{"compound": "TiN", "space_group": "Fm-3m", "system": "A step (close-packed, with a square microfacet) on the Ti-ended (111) surface, unreconstructed, one layer high, from the vicinal (112) surface with terraces 6.9 Å wide, lowest-energy edge termination in PBEsol at midway chemical potentials, whose least coordinated atom is N with 3 neighbours, with 1.3 more N atoms per period than the crystal and its terraces would have, for the Ti atom with 3 neighbours within 2.53 Å", "method": "DFT-PBEsol", "displacement u_⊥ from the bulk lattice site (normal to the vicinal plane, positive outwards) [angstrom]": -0.23, "mean bond strain with respect to the bulk crystal [%]": -7.1, "mean energy of the filled d states (E_F set to zero) [eV]": -2.96}
{"compound": "Cl2 adsorbed on GaN(0001), with OH on three in four of the top Ga atoms and H2O on the rest", "system": "coverage 0.95 per nm², intact", "method": "r2SCAN+rVV10", "remark": "not checked against measurements; the slab has an unscreened polarization field; the surface is metastable, as it has a lower form", "E_ad (negative values indicate attraction to the surface) [eV]": -0.43}
{"compound": "interstitial H at the (101) twin boundary in monoclinic HfO2", "system": "charge state +1, one solute atom per 0.82 nm²", "method": "DFT-HSE06", "remark": "not checked against measurements; no finite-size charge correction", "lowest segregation energy relative to an interstitial site in bulk HfO2 (negative = favored) [eV]": -0.17}
{"compound": "ZrB2", "space_group": "P6/mmm", "system": "Au migration by the vacancy mechanism, on Zr's site, paired with a vacancy of Zr", "method": "DFT-r2SCAN", "remark": "not checked against measurements; activation energies built on it missed their lab check", "migration energy in the (001) plane [eV]": 4.77, "upper bound on the 3D migration barrier [eV]": 8.19, "highest saddle-point energy for solute jumps, relative to the most stable solute–vacancy pair [eV]": 4.77}
{"compound": "α-cristobalite SiO2(101) surface with 4.9 single silanol groups per nm²", "system": "C atom (in a molecule with no bond to the surface; bonded to 3 H and C; one of 3 alike) of intact adsorbed dicobalt hexacarbonyl tert-butylacetylene, at a coverage of 0.61/nm²", "method": "r2SCAN ΔSCF on r2SCAN+rVV10 geometries", "remark": "not checked against measurements", "core-level C 1s binding-energy shift (relative to C bonded to 3 H and C in gaseous CCTBA) [eV]": -0.64, "initial-state part of the C 1s shift (relative to C bonded to 3 H and C in gaseous CCTBA) [eV]": -0.04, "final-state (screening) part of the C 1s shift (relative to C bonded to 3 H and C in gaseous CCTBA) [eV]": -0.60}
{"compound": "Si-I", "system": "complex formed by an interstitial hydrogen atom and platinum at a substitutional site (H_i–Pt_Si), lowest formation energy configuration for each q", "method": "DFT-HSE06", "remark": "it may have changed its form", "thermodynamic transition level +1/0 above the valence band edge for +2% biaxial strain on (001), in the most stable defect orientation [eV]": 0.195}
{"compound": "polar orthorhombic (Pca21) HfO2 with Al on 9.38% of the cation sites and V on 9.38% of the cation sites", "system": "stress-free, one quasi-random Hf26Al3V3O64 cell", "method": "r2SCAN+rVV10", "remark": "not checked against measurements", "computed band-gap energy (counting any defect levels) [eV]": 2.0}
{"compound": "m-HfO2(001)/a-SiO2 heterostructure", "system": "Hf atom (bonded to 6 O at 2.07 to 2.53 Å and 1 Hf at 3.24 Å; 1.7 Å from the defect's centre; 1.4 Å into the monoclinic HfO2 from the interface) at an O vacancy (charge 0; 0.7 Å into the monoclinic HfO2 from the interface) in a stack", "method": "PBEsol ΔSCF on HSE06 geometries", "remark": "atoms' shifts narrowly missed their lab check; one small model of the interface; the frozen core made Hf's shifts 21% too large in test molecules", "Hf 4f BE shift vs. the same atom without the defect [eV]": -0.37, "initial-state Hf 4f binding energy shift relative to the same atom in the defect-free structure [eV]": 0.05, "Hf 4f chemical shift due to final-state effects, relative to the same atom in the defect-free system [eV]": -0.42}